Computed values

Compound	Space group	Case	Theory	Remark	Energy of substitution [eV]
AgCuAl2	#156	zinc atom occupying an aluminum lattice site (Zn_Al) (next to 3 Ag and 9 Al), 1 in 18	PBEsol	-	0.06
Y2C3N6	#167	indium atom occupying an yttrium lattice site (In_Y), 1 in 8	PBEsol	-	4.91
SrZnBiF	P4/nmm	Se substituting for Bi, 1 in 8	SOGGA	doubtful	-0.92
pyrochlore indium pyrosilicate	-	bismuth atom occupying an indium lattice site (Bi_In), 1 in 8	r2SCAN	-	2.29